First-principles data

Within DFT (PBE), a (110)-oriented surface of rutile (titanium(IV) oxide) (16.2 Å thick layer) is found to have an electron affinity of 5.56 eV. As measured, TiO2 (rutile, P42/mnm) has an electron affinity of 4 eV (single crystal, vacuum-reduced n-type, derived using Au work function 4.9 eV, Au Schottky barrier height).